When vacancy-compensated Ca-doped ZrO₂ in the antipolar Pbca structure, 6.25% Ca on cation sites, 3.12% V_O on O sites (clamped to the polar phase's (111) plane at +2% biaxial strain, in its own lowest orientation, one quasi-random Zr30Ca2O62 cell) is calculated with r2SCAN+rVV10, the mean qB(Ca) is 1.60 e, the mean qB(Zr) is 2.68 e and the mean qB(O) is -1.35 e.